Compound, Space group, Case, Functional, Result
Hf3Si2, "P4/mbm, No. 127", "point defect Nb_{Hf} (6-fold site), 8.33% Nb-doped", r²SCAN+SOC, electronic DOS in a window of about ±0.4 eV centered on the Fermi energy 0.588 states/eV per atom
Sc3NiAu2, "P-3m1, No. 164", "point defect Pt_{Au} (site 3 of 3), 25% Pt-doped", DFT-r2SCAN, electronic DOS in a window of about ±0.4 eV centered on the Fermi energy 0.667 states/eV per atom
MgScPt, Pnma, -, DFT (LDA), electronic DOS in a window of about ±0.4 eV centered on the Fermi energy 0.655 states/eV per atom
ZrNi2Si2, "I4/mmm, No. 139", -, DFT-PBEsol, electronic DOS in a window of about ±0.4 eV centered on the Fermi energy 0.606 states/eV per atom
Sc4PAsBi2, "P2/m, No. 10", "neutral point defect Vac_{Sc} (next to 1 As, 3 Bi and 2 P), supercell of 32 atoms", DFT-r2SCAN, electronic DOS in a window of about ±0.4 eV centered on the Fermi energy 0.309 states/eV per atom
Ta3Nb4C3N4, P3m1, "O substituting for N (site 2 of 4), 25% O", DFT-r2SCAN, electronic DOS in a window of about ±0.4 eV centered on the Fermi energy 0.353 states/eV per atom
Co3CuAl4, "P4/mmm, No. 123", "neutral point defect Vac_{Co} (site 2 of 2), supercell of 32 atoms", DFT (LDA), electronic DOS in a window of about ±0.4 eV centered on the Fermi energy 0.435 states/eV per atom
δ-molybdenum mononitride, "P63mc, No. 186", "point defect Pd_{Mo} (site 1 of 2), 1 in every 16 substituted", vdW-DF3-opt2, electronic DOS in a window of about ±0.4 eV centered on the Fermi energy 0.406 states/eV per atom
TiAu2, "I4/mmm, No. 139", "point defect Pt_{Ti}, 1 in every 9 substituted", DFT-r2SCAN, electronic DOS in a window of about ±0.4 eV centered on the Fermi energy 0.606 states/eV per atom; DOS spin polarization near EF 19.46 %; net magnetic moment of the simulation cell (spin only) 3.441 μ_B; largest local spin magnetic moment μ_spin 0.648 μ_B
IrSn, "P-3m1, No. 164", "point defect As_{Sn}, 1 in every 18 substituted", optPBE-vdW, electronic DOS in a window of about ±0.4 eV centered on the Fermi energy 0.407 states/eV per atom
ScHfPd6, "P4/mmm, No. 123", -, DFT-HSE06, electronic DOS in a window of about ±0.4 eV centered on the Fermi energy 0.196 states/eV per atom
Y2Ir2O7, Fd-3m, -, r²SCAN+SOC, electronic DOS in a window of about ±0.4 eV centered on the Fermi energy 0.394 states/eV per atom